DFT results

the transition state of the gas-phase reaction Ru(C2H5)Cp(CO)2 + Si(NH2)(OSiH3)3 → Ru(NHSi(OSiH3)3)Cp(CO)2 + C2H6, singlet path, step 1 of 3; second reactant: a molecular model of an amino group on oxide; surface modeled: silicon oxynitride by ωB97X-D3(BJ) -> distance between the Ru and C atoms whose bond is broken in the reaction 2.38 Å, Mayer bond order of the reaction's scissile Ru–C bond 0.50, distance between the H and N atoms whose bond is broken in the reaction 1.65 Å, Mayer bond order of the reaction's scissile H–N bond 0.15, ruthenium–nitrogen distance for the bond that the reaction forms 3.19 Å, Ru-N Mayer bond order (bond formed by the reaction) 0.03